compound	case	theory	remark	result
m-HfO2	W dopant on a Hf site adjacent to the H interstitial (W_{Hf}–H_{i}), spin magnetic moments of 1 and 0 μB in charge states -2 and -3, respectively	DD-r²SCAN	the host also self-traps holes; such values missed their lab check	vertical emission energy for radiative hole capture at charge state -3 4.82 eV
4H-SiC	S dopant on a C site adjacent to the C self-interstitial (S_{C}–C_{i}), at a hexagonal (h) C lattice site, total spin moment 1 μB in the +1 charge state and 0 μB in the 0 charge state, a metastable rather than ground state in the +1 charge state	HISS	it has rearranged away from the named sites; such values missed their lab check	vertical photoluminescence energy for electron capture at charge +1 1.46 eV; vertical optical ionization energy, electron to the conduction band, initial charge state 0 3.27 eV; vertical emission energy for radiative hole capture at charge state 0 0.41 eV; vertical absorption energy for exciting a valence band electron to the defect at charge +1 2.22 eV